DFT results

We ran r2SCAN+rVV10 on the reaction Si-N + H2S → Si-SH + H-N of one molecule with one Si-N bond in hydrogenated amorphous silicon carbonitride (SiCN:H) with 39% H (modelled as Si36N22C28H54) (at one 1.77 Å bond picked for a low transition state, with the attacked Si bonded to 2 N and 2 C, and the leaving N to 1 H and 2 Si at angles of 116° and 118° to the bond) (remark: the glass is a bond-switching model) and found that its theoretical gap of the cell at Γ (before the molecule comes) is 3.94 eV and its theoretical gap of the cell at Γ (with the molecule beside it, before it reacts) is 4.03 eV.
We ran PBE0-D3(BJ) on r2SCAN+rVV10 geometries on the reaction Al-O + H2S → Al-SH + H-O of one molecule with one Al-O bond in amorphous Al2O3 (at one 1.88 Å bond picked for a low transition state and for a low product, with the attacked Al bonded to 5 O, and the leaving O to 3 Al at angles of 94° and 131° to the bond) (remark: a learned potential made the glass; the attacked bond doesn't fully break; a higher saddle may lie on the way) and found that its theoretical gap of the cell at Γ (at the transition state) is 6.14 eV.
We ran PBE0-D3(BJ) on r2SCAN+rVV10 geometries on the reaction Zn-O + H2O → Zn-OH + H-O of one molecule with one Zn-O bond in a-Zn2SiO4 (one representative scissile bond (1.9 Å), attacked Zn centre bound to 4 O, leaving-group O bound to 1 Si and 2 Zn at 113° and 119° to the scissile bond) (remark: a learned potential made the glass; the attacked bond doesn't fully break; a higher saddle may lie on the way) and found that its theoretical gap of the cell at Γ (at the transition state) is 4.53 eV.
When the reaction C=C + HF → C(F)-CH of one molecule with one C=C bond in a-C:H with 36 at.% H (modeled as C96H54) (at one 1.34 Å bond picked for a low transition state, with the attacked C bonded to 3 C, and the double bond's other C to 1 H and 2 C at angles of 116° and 128° to the bond) is calculated with PBE0-D3(BJ) on r2SCAN+rVV10 geometries (remark: the glass is a bond-switching model), the theoretical gap of the cell at Γ (before the molecule comes) is 4.30 eV, the theoretical gap of the cell at Γ (with the molecule beside it, before it reacts) is 4.29 eV, the theoretical gap of the cell at Γ (at the transition state) is 2.73 eV and the theoretical gap of the cell at Γ (in the product) is 4.30 eV.
When the reaction Si-N + HBr → Si-Br + H-N of one molecule with one Si-N bond in a-Si2N2O (at one Si–N bond (1.73 Å) chosen for its low-lying transition state, where the attacked Si has 1 O and 3 N neighbors and the leaving N has 3 Si, at 93° and 156° to the bond) is calculated with PBE0-D3(BJ) on r2SCAN+rVV10 geometries (remark: a learned potential made the glass), the theoretical gap of the cell at Γ (before the molecule comes) is 4.96 eV and the theoretical gap of the cell at Γ (with the molecule beside it, before it reacts) is 4.94 eV.
When the reaction Si-C + HF → Si-F + H-C of one molecule with one Si-C bond in H-containing amorphous SiBCN (8 at.% H, simulated as Si28B24N54C8H10) (one typical bond, r = 1.96 Å, θ(Si–C–X) = 80°/108°/134°, nearest neighbors of attacked Si: 3 N and 1 C, of leaving C: 1 B and 3 Si) is calculated with PBE0-D3(BJ) on r2SCAN+rVV10 geometries (remark: the glass is a bond-switching model; this glass's gap and easiest reactions may be those of defects), the theoretical gap of the cell at Γ (before the molecule comes) is 4.09 eV.
When the reaction Hf-O + H2O → Hf-OH + H-O of one molecule with one Hf-O bond in amorphous HfSiO4 (at one 2.07 Å bond picked as typical, with the attacked Hf bonded to 6 O, and the leaving O to 3 Hf at angles of 98° and 138° to the bond) is calculated with PBE0-D3(BJ) on r2SCAN+rVV10 geometries (remark: a learned potential made the glass; the attacked bond doesn't fully break), the theoretical gap of the cell at Γ (at the transition state) is 6.50 eV and the theoretical gap of the cell at Γ (in the product) is 6.38 eV.
When the reaction Ta-N + HF → Ta-F + H-N of one molecule with one Ta-N bond in a-Ta3N5 (one representative scissile bond (2.16 Å), attacked Ta centre bound to 7 N, leaving-group N bound to 4 Ta at 101°, 102° and 138° to the scissile bond) is calculated with PBE0-D3(BJ) on r2SCAN+rVV10 geometries (remark: a learned potential made the glass), the theoretical gap of the cell at Γ (before the molecule comes) is 3.05 eV.